{"compound": "amorphous InGaZnO4 with 6.9 OH/nm²", "system": "band of the O-H stretch of hydrogen-bonded OH bonded to Ga and In (one mode per cell) at the reacting site before the step O-H* + HfCl4 → O-HfCl3* + HCl, cell area 1.2 nm²", "method": "rev-vdW-DF2", "remark": "not checked against measurements; one small patch, and a learned potential made the glass", "infrared intensity (per cell, field normal to the surface) [km/mol]": 7.8}
{"compound": "single Sb adatom on clean TiC(100)", "method": "RPBE", "remark": "the same calculation in r2SCAN+rVV10 missed its lab check on barriers", "hopping diffusion barrier in the easiest direction [eV]": 0.225}
{"compound": "Ga-N bond breaking by HCl(aq) in GaN modeled as a Ga(OH)F(H2O)-NHGa(OH)2(H2O) cluster", "system": "1 M pre-complexed etchant, +3 explicit H2O, new metal-ligand bond forms first", "method": "r2SCAN-D4/SMD//B3LYP-D4", "remark": "this method missed its lab check; includes the metal's uptake of water; the metal may hold too few waters; forms with a further bridge, which can be much lower, were left out", "Gibbs energy of the reactant complex relative to the separated reactants (25 °C) [kJ/mol]": -40.7, "Gibbs energy of the first transition state relative to the separated reactants (Ga-Cl forms, 25 °C) [kJ/mol]": -11.2, "Gibbs energy of the intermediate relative to the separated reactants (with the bond whole and a new group other than water on the metal, 25 °C) [kJ/mol]": -44.3, "Gibbs energy of the second transition state relative to the separated reactants (Ga-N breaks, 25 °C) [kJ/mol]": 10.8, "Gibbs energy of the product complex relative to the separated reactants (25 °C) [kJ/mol]": -60.6}
{"compound": "tetragonal (P42/nmc) ZrO2 with uncompensated O vacancies on 1.56% of the O sites", "system": "in-plane lattice fixed to that of the (111)-oriented polar phase under -2% biaxial strain, own lowest-energy orientation, Zr32O63 supercell", "method": "PBEsol", "remark": "the same calculation in r2SCAN+rVV10 missed its lab check", "energy relative to the polar Pca21 film [meV per formula unit]": 4.9}
{"compound": "Mo(CH2CHCH2)Cp(CO)2 adsorbed on Mo(111)", "method": "rev-vdW-DF2", "remark": "this method missed its lab check; some starts fell apart, so it may be short-lived", "adsorption energy (negative if bound) [eV]": -4.90, "formation energy (against Mo(s), CH4(g), H2O(g) and H2(g)) [eV]": 7.60}
{"compound": "(111) surface of TiN with a full NH overlayer where the next nitrogen layer would lie", "system": "S atom (in F4S, which has no bond to the surface; bonded to 4 F) of reacted SF6 (split into F4S (with no bond to the surface) and 2 × F (on Ti)), coverage = 1.08/nm2", "method": "r2SCAN on r2SCAN+rVV10 geometries", "remark": "an idealized termination; other products may be lower; a charge-transfer final state, so the main line may lie higher", "Bader charge of S (with the core hole, counting its charge) [e]": 1.87, "adsorbate's gain of Bader electrons with the core hole (which overstates the charge transfer)": 1.02}
{"compound": "bilayer of boron phosphide on WSSe (S-W-Se from the bottom) in AbA Ba stacking", "system": "registry given bottom first, anions in caps, strained to a shared lattice constant a", "method": "r2SCAN+rVV10", "remark": "not checked against measurements", "interlayer spacing between the facing atomic planes [Å]": 3.643, "electrostatic potential step (vacuum above minus below) [mV]": 762.8, "interlayer shear mode of rigid layers [cm-1]": 12.0, "interlayer breathing mode of rigid layers [cm-1]": 49.9, "electron transfer from the lower layer to the upper [×10¹² cm⁻²]": -2.85}
{"compound": "Pt_i in amorphous Ru37Ta37N26", "system": "starting positions at the largest voids, after relaxation, mean over sites", "method": "RPBE on r2SCAN geometries", "remark": "not checked against measurements; a learned potential made the glass", "solution energy (against bulk Pt) [eV]": 0.29}
{"compound": "polar orthorhombic Pca21 phase of HfO2 with selenium on 1.56% of the anion sites", "system": "Hf32O63Se cell, zero applied stress, homogeneous P reversal with polar → spacer and spacer → polar layer transformation", "method": "r2SCAN+rVV10", "remark": "this method missed its lab check; real films switch at far lower fields", "intrinsic coercive field from the path's steepest slope (forward) [MV/cm]": 13.0, "intrinsic coercive field from the path's steepest slope (backward) [MV/cm]": 12.7}
{"compound": "amorphous In-Ga-Zn oxide (In:Ga:Zn = 1:4:1)", "system": "O atom (neighbours Ga at 1.88 Å (which has 4 O), Ga at 1.90 Å (4 O), Ga at 1.95 Å (2 O); 3.16 Å from the defect) at an O vacancy holding one H (charge -1; as H on metal; the missing O was bonded to 3 Ga; nearest metals Ga at 1.5 Å, Ga at 2.1 Å, Ga at 2.4 Å, Ga at 3.7 Å and Ga at 3.8 Å)", "method": "r2SCAN ΔSCF", "remark": "not checked against measurements; a learned potential made the glass; metals trap two of the electrons, and in HSE06 such forms are almost never as stable as charge +1; without the cell's charged background, about 0.2 eV higher per unit of positive charge", "core-level O 1s binding-energy shift (relative to its element's mean in the defect-free film) [eV]": 0.15}
{"compound": "gaseous Si(NiPr2)", "system": "name: (diisopropylamido)silicon", "method": "binary-encounter-Bethe (BEB) theory on G0W0 levels//ωB97X-D3(BJ)", "remark": "not checked against measurements", "electron energy at the peak of the ionization cross section [eV]": 68}
{"compound": "WSi2", "space_group": "I4/mmm", "system": "Pd diffusion via vacancies, on the Si sublattice, in a pair with one Si vacancy", "method": "r²SCAN", "Bader charge of Pd (in the lowest state) [e]": -0.61, "magnetic moment of Pd (in the lowest state) [μB]": 0, "relaxation volume (in the lowest state) [Å³]": 2.8, "shortest Pd-Si distance (in the lowest state) [Å]": 2.47, "shortest Pd-W distance (in the lowest state) [Å]": 2.65}
{"compound": "4H-SiC", "space_group": "P63mc", "system": "Al on Si's site next to Mg on Si's site, 4H polytype, charge -1, spin 1, on the hexagonal site of Si and the quasi-cubic site of Si, about Cs symmetry, nucleus: Si with 4 C at 1.82 to 1.90 Å, 1.82 Å from the atom with the most spin, mean of 2 alike", "method": "HSE06", "remark": "the isotropic part lacks core polarization", "principal ²⁹Si hyperfine value (smallest in size) [MHz]": 14.3, "principal ²⁹Si hyperfine value (middle in size) [MHz]": 14.6, "principal ²⁹Si hyperfine value (largest in size) [MHz]": 15.3}
{"compound": "indium zinc oxide (amorphous, 2 In per 1 Zn)", "system": "O atom (bonded to 2 In and 2 Zn; 3.06 Å from the defect) at interstitial H (charge -1; as H on metal; nearest metals Zn at 1.6 Å, Zn at 2.2 Å, Zn at 2.7 Å, In at 2.8 Å and Zn at 3.0 Å)", "method": "r²SCAN", "remark": "not checked against measurements; a learned potential made the glass; usually not the lowest form at this charge; includes a lasting rearrangement of the glass; without the cell's charged background, about 0.2 eV higher per unit of positive charge; with the core hole its sign may differ", "initial-state O 1s binding-energy shift (relative to its element's mean in the defect-free film) [eV]": 0.33, "initial-state O 1s binding-energy shift (relative to the same atom without the defect) [eV]": 0.07}
{"compound": "regular O atom near the interface of SiO2 on the polar faces of 4H-SiC", "system": "0.9 Å into the amorphous SiO2 from interface 1, the Si face, (0001), of 4H-SiC against SiO2, total charge +1, reaction: H in a bond of the channel → H on the interface's O", "method": "r2SCAN + harmonic transition-state theory", "remark": "one path at one site in one model; only H's modes are counted; no tunnelling; not checked against measurements", "kinetic isotope effect on the reverse rate, hydrogen over deuterium (at 125 °C)": 3.9, "kinetic isotope effect on the reverse rate, hydrogen over deuterium (at 400 °C)": 2.3}
{"compound": "Si(110):H (1 H per top Si)", "system": "etch step (*Si)(*SiH)2SiF + F(g) → (*SiH)2SiF2 + *Si• (F• breaking the Si-Si back bond), 1.25 nm² surface cell", "method": "r2SCAN+rVV10", "length of the new Si-F bond in the product [Å]": 1.60}
{"compound": "the aqueous cleavage of the Ge-N bond of GeF3-NHGe(OH)3 (a cluster model of the oxidised surface of a nitride of Ge) by water", "system": "3 further explicit waters, in pure water, associative path", "method": "ωB97M-V/SMD//B3LYP-D4", "remark": "this method missed its lab check", "electronic energy of the fourth transition state relative to the separated reactants (Ge-O forms) [kJ/mol]": -92.6, "electronic energy of the fourth intermediate relative to the separated reactants (adduct) [kJ/mol]": -134.7, "electronic energy of the fifth transition state relative to the separated reactants (Ge-N breaks) [kJ/mol]": -84.3, "electronic energy of the product complex relative to the separated reactants [kJ/mol]": -140.6}
{"compound": "reactant complex (RC) for the ligand-exchange reaction ScH2Br + BH3 → ScH3 + BH2Br in the gas phase", "system": "singlet spin state", "method": "ωB97X-D3(BJ)", "H-B Mayer bond order (additional bond between the two reactants)": 0.68, "total Hirshfeld charge on the first reactant's atoms [e]": 0.19}
{"compound": "PSG with a cation fraction P/(P + Si) of 1/9 (model Si32P4O74)", "system": "reaction P=O + HCl → P(Cl)-OH of one molecule with one P=O bond, double bond of 1.45 Å with low transition-state and product energies, the attacked P in 4-fold O coordination, the double-bonded O in 1-fold P coordination", "method": "r2SCAN+rVV10", "remark": "not checked against measurements; the glass is a bond-switching model", "energy of the molecule beside the bond before it reacts (relative to the free gas and the empty glass) [eV]": 0.82}
{"compound": "indium zinc oxide (amorphous, 1 In per 2 Zn)", "system": "In atom (neighbours O at 2.09, 2.11, 2.12 and 2.22 Å; nearest metal Zn at 2.99 Å; 1.99 Å from the defect) with the most spin in its sphere at an O vacancy with one H 2.0 Å away (charge 0; as H on metal; the missing O was bonded to 2 In and 2 Zn; the metals nearest to the vacant site are Zn at 1.9 Å, In at 2.0 Å, In at 2.2 Å, Zn at 3.0 Å and Zn at 3.3 Å)", "method": "LAK on r2SCAN geometries", "remark": "not checked against measurements; a learned potential made the glass; it may ionize in a larger cell; the isotropic part lacks core polarization; this form is never the stable one in HSE06", "isotropic ¹¹⁵In hyperfine coupling [MHz]": 1456, "principal ¹¹⁵In hyperfine value (smallest in size) [MHz]": 1387, "principal ¹¹⁵In hyperfine value (middle in size) [MHz]": 1389, "principal ¹¹⁵In hyperfine value (largest in size) [MHz]": 1591}
{"compound": "wurtzite GaN", "space_group": "P63mc", "system": "Mn on Ga's site next to O on N's site, charge +1, spin 2, about Cs symmetry, nucleus: Mn with 3 N at 1.93 to 1.94 Å and 1 O at 2.15 Å, part of the defect and with the most spin", "method": "DD-PBE0 on HSE06 geometries", "net spin on the atom (in its Voronoi cell) [electrons]": 3.814}
{"compound": "Ce-doped layered hexagonal Zn0.67Mg0.33O with charge-compensating cation vacancies (Ce on 4.17%, vacancies on 4.17% of cation sites), layers held flat", "system": "unstressed, disorder represented by a single Zn28Mg16Ce2O48 quasirandom cell", "method": "HSE06 on r2SCAN+rVV10 geometries", "remark": "not checked against measurements", "highest filled level relative to the wurtzite phase's (aligned at the anions) [eV]": 0.20, "lowest empty level relative to the wurtzite phase's (aligned at the anions) [eV]": 0.08}
{"compound": "H-covered GaP(001), 2×2 reconstructed", "system": "reaction Ga(C2H5)3(g) + H* → Ga(C2H5)2* + C2H6(g) (exchange with a surface group; the molecule's C atom bonds to the surface group's H atom, and the rest of the molecule stays on the surface) at a surface P atom, 1.18 nm² periodic cell with one H atom on every dimer", "method": "r2SCAN+rVV10", "remark": "not checked against measurements; includes a rearrangement after desorption", "overall barrier (largest rise from any state to a later one, desorption included) [eV]": 0.84}
{"compound": "tetragonal P4mm PbZr0.5Ti0.5O3(001) ferroelectric capacitor with Pd(001) electrodes under short-circuit boundary conditions", "system": "16 cation planes thick, ending in (Zr,Ti)O2 below and PbO above, ordered alloy, fcc Pd strained to fit the film, single domain", "method": "RPBE on r2SCAN+rVV10 geometries", "remark": "not checked against measurements; an interface reacted", "energy difference between the polarities (polarized up minus down) [J/m²]": -1.70}
{"compound": "Ga2O3 with an amorphous structure", "system": "O atom (bonded to 3 Ga at 1.86 to 1.90 Å) (the highest in coupling of 4 such), quenched sample no. 7, free of defects", "method": "HSE06 on r2SCAN geometries", "remark": "such values missed their lab check; a learned potential made the glass", "quadrupole coupling C_Q of ¹⁷O [MHz]": 6.95}
{"compound": "H3O⁺-driven hydrolytic Si–C bond breaking in aqueous solution for SiF3–CH2NH2, a cluster model of an unexposed or plasma-treated low-k film", "system": "plus 3 explicit H2O, etchant conc. 1 M, proceeding associatively", "method": "DLPNO-CCSD(T)/CBS//B3LYP-D4 plus ωB97M-V/SMD solvation", "remark": "this method missed its lab check", "Gibbs energy of the reactant complex relative to the separated reactants (25 °C) [kJ/mol]": -16.4, "Gibbs energy of the first transition state relative to the separated reactants (2 Si-O bonds form, 25 °C) [kJ/mol]": 4.2, "Gibbs energy of the intermediate relative to the separated reactants (adduct, 25 °C) [kJ/mol]": -28.9, "Gibbs energy of the second transition state relative to the separated reactants (Si-C breaks and H transfer, 25 °C) [kJ/mol]": 95.8, "Gibbs energy of the product complex relative to the separated reactants (25 °C) [kJ/mol]": -139.6}
{"compound": "a regular Si-Si bond near the interface of SiO2 on Si(001) (model 3)", "system": "1.6 Å into the Si from interface 1, total charge 0, reaction: Si-Si + HCl → Si-Cl + H-Si", "method": "HISS", "remark": "one path at one site in one model; not checked against measurements", "reaction energy (final less initial state) [eV]": 0.49}
{"compound": "oxygen interstitial close to the amorphous Al2O3/amorphous In3GaZn2O8 interface", "system": "a-In3GaZn2O8, 6.2 Å from interface 2, neighbours 1 In + 2 O at q = +2, 2 In + 1 Zn at q = -2", "method": "HSE06", "remark": "one site in one model; a metastable level; this method missed its lab check; includes rebonding", "vertical level above valence band of amorphous In3GaZn2O8 (charge +1 to 0) [eV]": 2.45, "relaxation energy after the vertical transition (charge +1 to 0) [eV]": 1.41, "vertical level above valence band of amorphous In3GaZn2O8 (charge 0 to +1) [eV]": -0.10, "relaxation energy after the vertical transition (charge 0 to +1) [eV]": 1.13, "mass-weighted displacement ΔQ between the charge states (+1/0) [amu^½ Å]": 7.7}
{"compound": "monoclinic ZrO2", "space_group": "P2_1/c", "system": "Sc_Zr defect, spin magnetic moments of 2 and 1 μB in charge states +1 and 0, respectively, metastable in charge state 0", "method": "HISS", "remark": "the same atoms are lower as another defect; the host itself traps this carrier about as well; this method missed its lab check", "transition level above valence band (+1/0) [eV]": 0.96, "transition level below conduction band (+1/0) [eV]": 5.18}
{"compound": "clean β-Si3N4(0001) surface", "system": "C atom (bonded to H, 2 C and Zr) of intact adsorbed ZrCp(NMe2)3, coverage = 0.67/nm2", "method": "HSE06 ΔSCF on r2SCAN+rVV10 geometries", "remark": "its lab check passed, but had no case like this; the surface is metastable, as it has a lower form; partly dissociated, with a bond stretched by over 18%", "core-level C 1s binding energy (from the vacuum level of the adsorbate-free surface, calibrated to one measured line) [eV]": 289.23}
{"compound": "amorphous InGaZnO_x (In/Ga/Zn molar ratio 10/1/1)", "system": "O atom (bonded to 2 In and 1 Ga; 2.74 Å from the defect) at two interstitial H from a split H2 (charge 0; as one H on metal and a hydroxyl; the metals nearest to either H are In at 1.9 Å, In at 2.0 Å, In at 2.5 Å, In at 2.6 Å and In at 2.7 Å)", "method": "r²SCAN", "remark": "not checked against measurements; a learned potential made the glass; with the core hole its sign may differ", "initial-state O 1s binding-energy shift (relative to its element's mean in the defect-free film) [eV]": 0.17, "initial-state O 1s binding-energy shift (relative to the same atom without the defect) [eV]": -0.12}
{"compound": "indium zinc oxide (amorphous, 1 In per 1 Zn)", "system": "O atom (neighbours In at 2.12 Å (which has 6 O), In at 2.18 Å (6 O), In at 2.27 Å (6 O), In at 2.45 Å (6 O)), quenched sample no. 5, free of defects", "method": "HSE06 ΔSCF on r2SCAN geometries", "remark": "not checked against measurements; a learned potential made the glass", "core-level O 1s binding-energy shift (relative to its element's mean in the defect-free film) [eV]": 0.13}